* amorphous Si<sub>3</sub>N<sub>4</sub> substrate covered with NH<sub>2</sub> at 4.3 per nm² and NH at 4.3 per nm², etch step (*N)2SiF2 + HF(g) → (*N)SiF3 + *NH (HF breaking the Si-N back bond, with a neighbouring group of the surface as the proton's relay; once the site has reacted with 1 HF), 1.16 nm² slab cell, reaction at the Si with starting bonds of 1.59 and 1.60 Å to F and 1.72 and 1.73 Å to N, of which the 1.73 Å one is cleaved: r2SCAN+rVV10 (remark: its edge-sharing tetrahedra may be unusually reactive; one patch of a glass that a learned potential made; one site of one small amorphous model; the surface is metastable, as it has a lower form) change in outward dipole moment per cell from the initial surface to the adsorbed products 0.03 e Å